Computed values

gallium monophosphide, boron incorporated on the phosphorus sublattice (BP), charge state -2, free-carrier scattering neglected / r²SCAN + T-matrix and Boltzmann transport (remark: this method missed its lab check on dopants that give free carriers; the defect's scattering is probably a little low) / κ<sub>lat</sub>(300 K) at a defect concentration of 1×10¹⁷ cm⁻³: 104 W/m·K / phononic thermal conductivity at 300 K with 1 × 10¹⁸ defects per cubic centimeter: 103 W/m·K / phonon thermal conductivity at 300 K and a defect density of 1 × 10¹⁹ cm⁻³: 101 W/m·K / lattice contribution to the thermal conductivity at 300 K with 1 × 10²⁰ defects per cm³: 82.2 W/m·K / lattice thermal conductivity κ<sub>L</sub> (300 K, 1e21 defects/cm³): 43.6 W/m·K
indium mononitride, phosphorus incorporated on the nitrogen sublattice (PN), defect charge q = 0, orientation-averaged / HSE06 (partly with r²SCAN force constants) + T-matrix and Boltzmann transport (remark: the same calculation in r2SCAN missed its lab check) / κ<sub>lat</sub>(300 K) at a defect concentration of 1×10¹⁷ cm⁻³: 132 W/m·K / phononic thermal conductivity at 300 K with 1 × 10¹⁸ defects per cubic centimeter: 131 W/m·K / phonon thermal conductivity at 300 K and a defect density of 1 × 10¹⁹ cm⁻³: 119 W/m·K / lattice contribution to the thermal conductivity at 300 K with 1 × 10²⁰ defects per cm³: 77.1 W/m·K / lattice thermal conductivity κ<sub>L</sub> (300 K, 1e21 defects/cm³): 33.0 W/m·K
corundum (aluminum(III) oxide), manganese incorporated on the aluminum sublattice (MnAl), isotropic average, defect density 1e20 cm-3, -1 charge state, 5 unpaired spins, electron-phonon scattering not included / HSE06 (partly with r²SCAN force constants) + T-matrix and Boltzmann transport (remark: the same calculation in r2SCAN missed its lab check on dopants that give free carriers; leaves out scattering by the defect's spin or reorientation) / phonon thermal conductivity at 300 K with the defect's mass mismatch but unchanged force constants: 34.7 W/m·K
bixbyite diindium trioxide (Ia-3, No. 206), carbon incorporated on the oxygen sublattice (CO), charge state +4, off-site C (interstitial–vacancy-like), free-carrier scattering neglected, defect concentration 1×10²⁰ cm⁻³ / PBEsol (partly with r²SCAN force constants) + T-matrix and Boltzmann transport (remark: the same calculation in r2SCAN missed its lab check on dopants that give free carriers; the defect's scattering is probably a little low; the change in the bonds probably reaches beyond the atoms calculated; rough, as an atom is too loosely held to be harmonic) / lattice thermal conductivity (T = 300 K, boundary mean free path Λ<sub>b</sub> = 20 nm): 2.78 W/m·K / lattice thermal conductivity (T = 300 K, boundary mean free path Λ<sub>b</sub> = 100 nm): 4.05 W/m·K / lattice thermal conductivity (T = 300 K, boundary mean free path Λ<sub>b</sub> = 1000 nm): 6.35 W/m·K